| formula | space group | system | method | remark | result |
|---|---|---|---|---|---|
| trigonal W2RuPd2Si4 | P3m1 | - | HSE | - | formation energy 0.0 eV/atom |
| trigonal AgAuNiIn | P3m1 | - | r2SCAN-L | - | theoretical band gap 0.0 eV |
| tetragonal MnPd5Bi | P4/mmm | UUD spin structure | LDA (VWN) | - | magnetic moment 0.2 μB/atom |
| monoclinic Ni8AgAu | P2/m | - | EAM (force field) | without LO-TO splitting | highest zone-center phonon 289 cm-1 |
| monoclinic Cs2ZnI4 (cesium tetraiodozincate) | P21/m | keeping the Cs2CdI4 lattice | PET-MAD-S 1.6+D3(BJ) (machine-learned potential) | - | shear modulus (Hill average) 4.36 GPa; Young's modulus (Hill average) 10.86 GPa; Poisson's ratio (Hill average) 0.246; longitudinal speed of sound in a polycrystal 1.757 km/s; transverse speed of sound in a polycrystal 1.020 km/s; elastic Debye temperature 93.04 K |
| cubic Mn3Cr5 | Im-3m | - | RPA@PBEsol | doubtful: it includes the strain energy of another functional's geometry | formation energy 0.0 eV/atom |
| cubic Ag4TeO4S | P213 | - | r²SCAN | - | volume 17 Å³/atom |
| rhombohedral BaMoCl6 | R-3 | - | r²SCAN | - | largest spin moment on one atom 1.659 μB |
| tetragonal NaHSe (sodium hydrogen selenide) | P4mm | - | PET-OMAD-S+D3(BJ) (machine-learned potential) | - | volume 22 Å³/atom |
| orthorhombic Ba4Sr6NiPd | Pmmm | - | MACE-MPA-0 (machine-learned potential) | - | formation energy -0.1 eV/atom |
| orthorhombic Ga2B3As3Sb2 | Imm2 | - | GGA-PBEsol | - | formation energy 0.2 eV/atom |
| orthorhombic InGa4AlN6 | Pmm2 | - | vdW-DF | - | electron effective mass 0.19 m_e |
| tetragonal Hg3Sn3S2Te4 | P4mm | - | HSE | - | theoretical band gap 0.0 eV |
| MnFe2Al | F-43m | - | GGA-PBEsol | not the ground state | elastic Debye temperature 380.7 K |
| hexagonal Zr4TiC2Se | P-6m2 | - | r²SCAN | - | volume 17 Å³/atom |
| rhombohedral Ag3CuSe2 | R32 | (11-20)-plane biaxial strain: -1% | PET-OMAD-S (machine-learned potential) | - | energy relative to the unstrained cell 1.216 meV/atom; mean in-plane stress, positive in tension -1.002 GPa |
| tetragonal ZnGa6Al | P4/mmm | under 10 GPa pressure | GGA-PBEsol | doubtful: it relaxed to a cell whose proportions differ from the given one's by over 8% | density of states within about 0.2 eV of the Fermi level 0.317 states/eV per atom |
| Cs3SO4Br | P-43m | - | r2SCAN+rVV10 | - | electron effective mass 0.49 m_e |
| tetragonal Cs2TeCl4Br2 | I4/mmm | - | LDA | - | electron effective mass 0.42 m_e |
| trigonal MoVTe4 | P-3m1 | (0001)-plane biaxial strain: +1% | PBEsol+SOC | - | magnetic moment 0.1 μB/atom |
| cubic C12O12Ru4S4 | I-43m | under 4.5 GPa pressure | optB88-vdW | - | electron effective mass 2.58 m_e |
| orthorhombic CrFeH | Pmma | (100) plane strained biaxially by +1.5%, remaining dimensions unchanged | rVV10 | - | density of states within about 0.2 eV of the Fermi level 0.810 states/eV per atom |
| orthorhombic Al2AsSb | Aem2 | keeping the Ga2AsSb lattice | HSE | - | theoretical smallest direct gap 1.660 eV |
| orthorhombic IrMoO5 | Amm2 | under 8 GPa pressure | PET-OMat-S (machine-learned potential) | - | volume 13 Å³/atom |